First-principles data

At the ωB97M-V//ωB97X-D3(BJ) level, the gas-phase dissociative electron attachment e⁻ + SiH3(NEt2) → SiH2(NEt2) + H⁻ (remark: not checked against measurements) shows a thermochemical threshold energy at 0 K of 3.03 eV. According to LAK on r2SCAN geometries, an O atom (bonded to 3 In and 1 Zn; 2.69 Å from the defect) at an O vacancy holding one H (charge +1; as H on metal; the missing O was bonded to 2 In and 1 Zn; nearest metals In at 2.1 Å, In at 2.1 Å, Zn at 2.3 Å, Ga at 2.9 Å and Zn at 3.1 Å) in amorphous InGaZnO$_4$ (remark: such values missed their lab check; a learned potential made the glass; the structure isn't a minimum in HSE06) has a quadrupole coupling C_Q of ¹⁷O of -2.72 MHz. At the r2SCAN-D4/SMD//B3LYP-D4 level, the aqueous-phase hydrolysis of the Ge-Si linkage by H$_3$O⁺ in the Ge(SiH$_3$)(OH)$_2$-SiH$_3$ cluster representing SiGe (adduct-free direct pathway, 1 M etchant, 3 added explicit waters) (remark: this method missed its lab check; probably too high, as the hydronium must stay beside the bond) shows a Gibbs energy of the reactant complex relative to the separated reactants (25 °C) of 17.1 kJ/mol, a Gibbs energy of the transition state relative to the separated reactants (Ge-O forms, Ge-Si breaks and 3 H transfers, 25 °C) of 182.5 kJ/mol and a Gibbs energy of the product complex relative to the separated reactants (25 °C) of -0.9 kJ/mol. At the r2SCAN+rVV10 level, a fully strained (unrelaxed in-plane) epitaxial Au layer on Pt(100) (remark: this method missed its lab check on wetting) shows an energy per atom to add monolayer 1 from the unstrained bulk metal (negative if it wets) of -0.43 eV, an energy per atom to add monolayer 2 from the unstrained bulk metal of -0.04 eV, a change in surface energy from the first monolayer, against the bulk metal of -0.89 J/m², a binding energy per atom of the first monolayer against free atoms (positive if bound) of 4.25 eV and an energy per atom to bury the first monolayer under the substrate's top layer of 0.63 eV. At the a collision-limit estimate on PBE0-D3(BJ) level, the gas-phase reaction BCl(NMe2)2 → B(NMe2)2 + Cl (remark: not checked against measurements) shows a log10 of an upper bound on the high-pressure rate constant in s⁻¹ (200 °C) of -37.6, a log10 of an upper bound on the high-pressure rate constant in s⁻¹ (300 °C) of -28.0 and a log10 of an upper bound on the high-pressure rate constant in s⁻¹ (400 °C) of -21.3. According to r2SCAN, the O site occupied by N in a stack of amorphous HfO$_2$ between two TiN(001) contacts with an extra 5.2 O per nm² (4.7 angstrom from the electrode's outer atomic plane at interface no. 1, inside non-crystalline HfO$_2$, bonding partners 3 Hf, 8.6×10¹³ per square centimetre) (remark: one site in one model; includes a wider rearrangement of the stack; not checked against measurements) has a formation energy at the electrode's Fermi level (against N2 molecules and O2 molecules) of 4.14 eV. At the PBEsol level, the band of the symmetric Si-C stretch of CH3 bonded to Si (one mode per cell) at the reacting site after the step C-H* + SiMe3(NMe2) → C-SiMe3* + HNMe2 on diamond(111) with each topmost C atom bonded to one H atom (cell area 0.9 nm²) (remark: the product may have lower forms) shows a mean length of the stretching bonds of 1.902 Å. According to RPBE, the Si_2Ge≡Si• center near the nitrided SiO$_2$/Si$_{0.75}$Ge$_{0.25}$(110) interface (Si$_{0.75}$Ge$_{0.25}$ strained to match Si) (0.9 Å into the Si0.75Ge0.25 from interface 2, total charge 0, reaction: Si• + H2 → Si-H + H) (remark: one path at one site in one model; the released atom ends up bonded, not free; the same calculation in HSE06 missed its lab check) has a forward barrier of 0.92 eV, a reverse barrier of 0.48 eV and a reaction energy (final less initial state) of 0.44 eV. According to PBE0-D3(BJ)//ωB97X-D3(BJ), the gas-phase dissociative electron attachment e⁻ + TiCp(OH)3 → TiCp(OH)2⁻ + OH (remark: not checked against measurements; a ground state's spin is unsure) has a thermochemical threshold energy at 0 K of 3.86 eV. According to rev-vdW-DF2, Ag_6 on clean Ge(100)-p(2×2) with buckled dimers (best structure from the search, no reaction with the substrate) (remark: the same calculation in r2SCAN+rVV10 missed its lab check; may include a change of the surface itself; an atom lies within the surface) has an energy to detach one atom as an isolated adatom of 0.49 eV. At the r2SCAN + Boltzmann transport with a constant mean free path level, Hf2In5 (P4/mbm) (r2SCAN structure) (remark: this method missed its lab check; so anisotropic that a polycrystal's value can lie far from the mean) shows an ordinary weak-field Hall coefficient at 295 K (negative if electron-like) (field along a) of 9.51 ×10⁻¹⁰ m³/C, an ordinary weak-field Hall coefficient at 295 K (negative if electron-like) (field along c) of 1.12 ×10⁻¹⁰ m³/C and an ordinary weak-field Hall coefficient at 295 K (negative if electron-like) (averaged over directions) of 6.71 ×10⁻¹⁰ m³/C. At the PBEsol level, the band of the scissor of NH2 bonded to Si (2 modes per cell) at the reacting site before the step N-H* + SiMe2(NMe2)2 → N-SiMe(NMe2)2* + CH4 on β-Si3N4(0001) with 6.0 NH2 and 6.0 NH per nm² (1.5 nm² cell) (remark: not checked against measurements; rough, from few k-points) shows an infrared intensity (per cell, summed over both in-plane directions) of 14 km/mol.